First-principles data

[r2SCAN+rVV10] monoclinic C2H6ClN3OS in P2_1/c: formation energy from the elements = -0.36 eV/atom